formula; space group; case; functional; remark; average electron effective mass [m₀]; observed
tetragonal K2Zn6O7; P42/mnm; (100) biaxial strain, ε∥ = +1.5%, ε⊥ = 0; r2SCAN; -; 0.26; -
SnPbSSe; -; free-standing 2D crystal, under an in-plane biaxial strain of -1.5%; GLLB-SC; -; 0.18; -
orthorhombic Si2CN4; Aea2; (001) in-plane biaxial strain of +2.4%; GFN1-xTB (tight binding); -; 1.47; -
SnGe2S3; P3m1; -; PBEsol; doubtful: the gap is so narrow that the bands may be inverted; 0.08; -
PbGeC2; P-4m2; -; LDA; -; 0.10; -
rhombohedral YSc2Ga2N5; R-3m; -; PBE; -; 0.41; -
HfZr3O8; Amm2; +1.5% biaxial strain in the (001) plane, other dimensions held; PBE; -; 0.83; -
Ga4PAs2Sb; Pm; -; r2SCAN; -; 0.04; -
Mo2SeS3; -; sheet, +1.6% biaxial strain in its plane; PW91; -; 0.45; -
Al2InGaO6; R3; -; PBE; -; 0.30; -
tetragonal In2AlN3; I-4m2; -; PBE; -; 0.07; -
ordered Sn0.75Ge0.25S0.25Se1.75; -; free-standing 2D crystal, under an in-plane biaxial strain of +2%; PBE; doubtful; 0.37; -
anosovite-type Ta3N5; -; (001) in-plane biaxial strain of -1%; PBEsol; -; 0.37; -
hexagonal Zn2Al2O5; P63/mmc; -; PBEsol; -; 0.30; -
pyrochlore Y2Mn2O7; -; (110) in-plane biaxial strain of +2%; PBEsol; doubtful; 1.08; -
zinc-blende AlAs; F-43m; uniaxially strained by -1.5% along [111]; WC; doubtful: the result may have an error that comes from the set-up or the analysis; 0.31; unstrained AlAs (zincblende, F-43m): electron mass = 0.35 m_e (X minimum)